DFT results

Compound; System; Functional; Remark; Quadrupole coupling C_Q of ²H [MHz]; Field-gradient asymmetry η
amorphous In-Ga oxide (In:Ga = 2:1); "H atom (neighbours In at 1.84 Å (which has 5 O), In at 1.98 Å (5 O); nearest O at 2.40 and 2.63 Å) at interstitial H (charge -1; as H on metal; nearest metals In at 1.8 Å, In at 2.0 Å, Ga at 2.7 Å, In at 3.5 Å and In at 3.6 Å)"; r2SCAN meta-GGA; "such values missed their lab check, which had only other elements; a learned potential made the glass; usually not the lowest form at this charge; includes a lasting rearrangement of the glass"; 0.041; 0.56
amorphous In-Ga oxide (In:Ga = 1:2); "H atom (neighbours Ga at 1.52 Å (which has 3 O); nearest O at 2.35 and 2.57 Å) at an O vacancy holding one H (charge -1; as H on metal; the missing O was bonded to 3 Ga; nearest metals Ga at 2.0 Å, Ga at 2.0 Å, Ga at 2.6 Å, In at 3.2 Å and Ga at 3.3 Å)"; HSE06 on r2SCAN geometries; "such values missed their lab check, which had only other elements; a learned potential made the glass; metals trap two of the electrons, and in HSE06 such forms are almost never as stable as charge +1"; 0.087; 0.08
amorphous In-Ga-O with In:Ga = 1:1; "H atom (neighbours In at 1.75 Å (which has 4 O), In at 1.93 Å (5 O); nearest O at 2.33 and 2.71 Å) at an O vacancy with one H 3.4 Å away (charge -1; as H on metal; the missing O was bonded to 3 In and 1 Ga; the metals nearest to the vacant site are In at 1.5 Å, In at 2.0 Å, Ga at 2.2 Å, In at 3.3 Å and Ga at 3.6 Å)"; r2SCAN meta-GGA; "such values missed their lab check, which had only other elements; a learned potential made the glass; metals trap two of the electrons, and in HSE06 such forms are almost never as stable as charge +1"; 0.085; 0.08
amorphous In-Zn-O with In:Zn = 5:1; "H atom (neighbours In at 1.80 Å (which has 5 O), In at 2.00 Å (5 O); nearest O at 2.44 and 2.53 Å) at an O vacancy holding two H (charge 0; as two H on metals; the missing O was bonded to 3 In; nearest metals In at 2.0 Å, In at 2.3 Å, In at 2.5 Å, Zn at 2.9 Å and In at 3.4 Å)"; r2SCAN meta-GGA; "such values missed their lab check, which had only other elements; a learned potential made the glass"; 0.071; 0.09
InGaZnO4 in the amorphous state; "H atom (neighbours Zn at 1.61 Å (which has 2 O), Zn at 1.65 Å (3 O); nearest O at 2.50 and 2.52 Å) at an O vacancy holding one H (charge -1; as H on metal; the missing O was bonded to 2 In and 2 Zn; nearest metals Zn at 1.8 Å, Zn at 2.0 Å, In at 2.1 Å, In at 2.6 Å and Zn at 3.8 Å)"; LAK on r2SCAN geometries; "such values missed their lab check, which had only other elements; a learned potential made the glass; it may ionize in a larger cell; metals trap two of the electrons, and in HSE06 such forms are almost never as stable as charge +1"; 0.094; 0.11
amorphous In-Ga-Zn oxide (In:Ga:Zn = 1:1:4); "H atom (neighbours Ga at 1.63 Å (which has 3 O), Zn at 1.84 Å (3 O); nearest O at 2.80 and 2.82 Å) at an O vacancy holding two H (charge 0; as two H on metals; the missing O was bonded to 1 In, 1 Ga and 2 Zn; nearest metals Ga at 1.8 Å, Zn at 2.1 Å, In at 2.4 Å, Zn at 2.6 Å and Ga at 3.3 Å)"; HSE06 on r2SCAN geometries; "such values missed their lab check, which had only other elements; a learned potential made the glass"; 0.064; 0.40
amorphous 2:3:1 indium-gallium-zinc oxide; "H atom (neighbours Ga at 1.62 Å (which has 3 O), In at 2.42 Å (5 O); nearest O at 2.85 and 2.86 Å) at an O vacancy holding one H (charge +1; as H on metal; the missing O was bonded to 2 In and 2 Ga; nearest metals Ga at 1.9 Å, In at 2.3 Å, Ga at 2.5 Å, In at 2.8 Å and Ga at 3.6 Å)"; HSE06 on r2SCAN geometries; "such values missed their lab check, which had only other elements; a learned potential made the glass"; 0.068; 0.04
amorphous 3:2:1 indium-gallium-zinc oxide; "H atom (of a hydroxyl; nearest O at 0.985 and 1.85 Å; its O has Zn at 2.03 Å (which has 3 O), In at 2.23 Å (6 O)) at interstitial H (charge +1; as a hydroxyl; nearest metals Zn at 2.4 Å, In at 2.6 Å, Zn at 2.8 Å, Ga at 3.2 Å and Ga at 3.4 Å)"; HSE06 on r2SCAN geometries; "such values missed their lab check, which had only other elements; a learned potential made the glass"; 0.241; 0.08
amorphous Ga-Zn oxide (Ga:Zn = 2:1); "H atom (of a hydroxyl; nearest O at 1.002 and 1.71 Å; its O has Ga at 1.89 Å (which has 4 O), Zn at 2.03 Å (4 O), Zn at 2.35 Å (3 O)) at interstitial H (charge -1; as a hydroxyl; nearest metals Ga at 2.5 Å, Zn at 2.5 Å, Zn at 2.5 Å, Zn at 2.6 Å and Ga at 2.7 Å)"; r2SCAN meta-GGA; "such values missed their lab check, which had only other elements; a learned potential made the glass; metals trap two of the electrons; includes a lasting rearrangement of the glass"; 0.189; 0.05
amorphous In-Ga-Zn oxide (In:Ga:Zn = 1:4:1); "H atom (of a hydroxyl; nearest O at 0.974 and 2.11 Å; its O has Ga at 2.02 Å (which has 5 O), Zn at 2.04 Å (3 O), In at 2.29 Å (6 O)) at interstitial H (charge -1; as a hydroxyl; nearest metals Zn at 2.3 Å, Ga at 2.3 Å, In at 2.5 Å, Ga at 2.8 Å and Ga at 3.0 Å)"; HSE06 on r2SCAN geometries; "such values missed their lab check, which had only other elements; a learned potential made the glass; metals trap two of the electrons, and in HSE06 such forms are almost never as stable as charge +1"; 0.276; 0.04
amorphous Ga-Zn-O with Ga:Zn = 1:2; "H atom (neighbours Zn at 1.56 Å (which has 2 O); nearest O at 2.84 and 3.00 Å) at an O vacancy with one H 2.6 Å away (charge -1; as H on metal; the missing O was bonded to 4 Zn; the metals nearest to the vacant site are Zn at 1.5 Å, Zn at 1.6 Å, Zn at 1.8 Å, Zn at 2.1 Å and Zn at 3.5 Å)"; HSE06 on r2SCAN geometries; "such values missed their lab check, which had only other elements; a learned potential made the glass; metals trap two of the electrons, and in HSE06 such forms are almost never as stable as charge +1"; 0.068; 0.01
amorphous 1:1:2 indium-gallium-zinc oxide; "H atom (neighbours Zn at 1.61 Å (which has 3 O), Ga at 1.72 Å (4 O); nearest O at 2.29 and 2.53 Å) at an O vacancy holding one H (charge -1; as H on metal; the missing O was bonded to 1 In, 1 Ga and 2 Zn; nearest metals In at 1.6 Å, Ga at 1.6 Å, Zn at 2.5 Å, Ga at 2.9 Å and Zn at 2.9 Å)"; HSE06 on r2SCAN geometries; "such values missed their lab check, which had only other elements; a learned potential made the glass; metals trap two of the electrons, and in HSE06 such forms are almost never as stable as charge +1"; 0.067; 0.63
amorphous In-Zn-O with In:Zn = 1:1; "H atom (neighbours Zn at 1.70 Å (which has 3 O), In at 2.01 Å (5 O); nearest O at 2.73 and 2.80 Å) at an O vacancy holding two H (charge +2; as one H on metal and a hydroxyl; the missing O was bonded to 2 In and 2 Zn; nearest metals Zn at 1.9 Å, In at 2.1 Å, Zn at 2.6 Å, In at 3.0 Å and In at 3.6 Å)"; LAK on r2SCAN geometries; "such values missed their lab check, which had only other elements; a learned potential made the glass"; 0.051; 0.29
amorphous Ga-Zn-O with Ga:Zn = 1:5; "H atom (neighbours Ga at 1.59 Å (which has 3 O), Zn at 1.96 Å (4 O); nearest O at 2.42 and 2.55 Å) at an O vacancy holding one H (charge -1; as H on metal; the missing O was bonded to 1 Ga and 3 Zn; nearest metals Ga at 1.7 Å, Zn at 1.8 Å, Zn at 2.3 Å, Zn at 2.6 Å and Zn at 3.1 Å)"; r2SCAN meta-GGA; "such values missed their lab check, which had only other elements; a learned potential made the glass; it may ionize in a larger cell; metals trap two of the electrons, and in HSE06 such forms are almost never as stable as charge +1"; 0.075; 0.10
amorphous In-Ga-Zn oxide (In:Ga:Zn = 2:1:3); "H atom (of a hydroxyl; nearest O at 0.997 and 1.74 Å; its O has Zn at 2.01 Å (which has 4 O), Zn at 2.05 Å (4 O), In at 2.42 Å (5 O)) at an O vacancy holding two H (charge +2; as one H on metal and a hydroxyl; the missing O was bonded to 2 In and 2 Zn; nearest metals In at 2.1 Å, In at 2.2 Å, Zn at 2.6 Å, Zn at 3.1 Å and Zn at 3.2 Å)"; LAK on r2SCAN geometries; "such values missed their lab check, which had only other elements; a learned potential made the glass"; 0.200; 0.02
amorphous In-Zn-O with In:Zn = 2:1; "H atom (neighbours In at 1.80 Å (which has 4 O), In at 2.12 Å (5 O); nearest O at 2.48 and 2.56 Å) at an O vacancy holding one H (charge +1; as H on metal; the missing O was bonded to 3 In and 1 Zn; nearest metals In at 2.3 Å, In at 2.4 Å, In at 2.4 Å, Zn at 2.7 Å and In at 2.9 Å)"; HSE06 on r2SCAN geometries; "such values missed their lab check, which had only other elements; a learned potential made the glass; the structure isn't a minimum in HSE06; includes a lasting rearrangement of the glass"; 0.045; 0.61
amorphous In-Ga-O with In:Ga = 3:1; "H atom (neighbours Ga at 1.73 Å (which has 4 O), In at 2.25 Å (5 O); nearest O at 2.45 and 2.58 Å) at interstitial H (charge -1; as H on metal; nearest metals Ga at 1.7 Å, In at 2.3 Å, Ga at 2.9 Å, Ga at 3.2 Å and In at 3.3 Å)"; HSE06 on r2SCAN geometries; "such values missed their lab check, which had only other elements; a learned potential made the glass; usually not the lowest form at this charge"; 0.055; 0.09
amorphous Ga2O3; "H atom (neighbours Ga at 1.63 Å (which has 3 O), Ga at 1.83 Å (4 O); nearest O at 2.41 and 2.46 Å) at interstitial H (charge -1; as H on metal; nearest metals Ga at 1.6 Å, Ga at 1.8 Å, Ga at 3.3 Å, Ga at 3.3 Å and Ga at 3.4 Å)"; r2SCAN meta-GGA; "such values missed their lab check, which had only other elements; a learned potential made the glass; usually not the lowest form at this charge"; 0.080; 0.20
amorphous In-Ga-O with In:Ga = 1:5; "H atom (neighbours Ga at 1.52 Å (which has 3 O); nearest O at 2.63 and 2.72 Å) at an O vacancy holding one H (charge -1; as H on metal; the missing O was bonded to 1 In and 2 Ga; nearest metals Ga at 1.8 Å, In at 2.1 Å, Ga at 2.1 Å, Ga at 3.4 Å and Ga at 3.6 Å)"; HSE06 on r2SCAN geometries; "such values missed their lab check, which had only other elements; a learned potential made the glass; metals trap two of the electrons, and in HSE06 such forms are almost never as stable as charge +1"; 0.089; 0.05
amorphous 1:2:1 indium-gallium-zinc oxide; "H atom (of a hydroxyl; nearest O at 0.972 and 2.36 Å; its O has In at 2.17 Å (which has 6 O), In at 2.21 Å (6 O), In at 2.63 Å (5 O)) at an O vacancy with two H 2.2 and 4.7 Å away (charge +2; as one H on metal and a hydroxyl; the missing O was bonded to 2 In, 1 Ga and 1 Zn; the metals nearest to the vacant site are Zn at 2.0 Å, Ga at 2.1 Å, In at 2.5 Å, In at 2.9 Å and Ga at 3.2 Å)"; LAK on r2SCAN geometries; "such values missed their lab check, which had only other elements; a learned potential made the glass"; 0.283; 0.02
amorphous Ga-Zn-O with Ga:Zn = 1:1; "H atom (of a hydroxyl; nearest O at 0.999 and 1.65 Å; its O has Ga at 1.89 Å (which has 4 O), Ga at 2.15 Å (5 O)) at interstitial H (charge +1; as a hydroxyl; nearest metals Ga at 2.4 Å, Zn at 2.6 Å, Zn at 2.6 Å, Ga at 2.6 Å and Zn at 2.7 Å)"; r2SCAN meta-GGA; "such values missed their lab check, which had only other elements; a learned potential made the glass"; 0.194; 0.13